r²SCAN ΔSCF on r²SCAN+rVV10 geometries run on Mo(110) (clean surface), surface Mo atom (bonded to 10 Mo, and to 2 C and W of the adsorbate; 0.1 Å above the adsorbate-free surface's top heavy atom) beside intact adsorbed W(CO)6, surface concentration Γ = 0.89 nm⁻² (remark: its lab check passed, but had no case like this; partly dissociated, with a bond stretched by over 18%) finished: E_B(Mo 3d5/2) (E_F = 0, calibrated to one experimental line) = 227.91 eV, Mo 3d5/2 chemical shift referenced to the substrate's own Mo 3d5/2 line = 0.01 eV, Mo 3d5/2 core-level shift excluding final-state screening, relative to the same line of the substrate = 0.07 eV, final-state term of ΔE_B(Mo 3d5/2) relative to the substrate peak = -0.06 eV